Calculated properties

Crystal, Symmetry, System, Functional, Remark, Gallium-69 contact hyperfine constant [MHz], Anisotropic part (A∥ − a_iso)/2 of the ⁶⁹Ga hyperfine interaction [MHz]
hexagonal GaN, -, "complex of a substitutional Sc impurity at the Ga site and a Ga vacancy defect, charge -2, spin 1/2, about C1 symmetry, nucleus: Ga with 4 N at 1.95 Å, 3.49 Å from the atom with the most spin", DD-PBE0 on HSE06 geometries, the isotropic part lacks core polarization, -7.60, 0.46
β-Ga₂O₃, #12, "complex of a substitutional Ca impurity at the Ga site and a substitutional Li impurity at the Ga site, charge -2, spin 1/2, on the Ga site with 4 O at a mean 1.84 Å and the Ga site with 6 O at a mean 2.00 Å, about C1 symmetry, nucleus: Ga with 6 O at 1.84 to 2.12 Å, 4.14 Å from the atom with the most spin", HSE06 hybrid DFT, the isotropic part lacks core polarization, -6.64, 0.54
zinc-blende GaAs, #216, "complex of a substitutional N impurity at the As site and a substitutional O impurity at the As site, charge 0, spin 1/2, about Cs symmetry, nucleus: Ga with 1 N at 2.03 Å and 3 As at 2.48 to 2.50 Å, 3.38 Å from the atom with the most spin", HSE06 hybrid DFT, this charge is never the stable one; the isotropic part lacks core polarization, 80.8, 4.48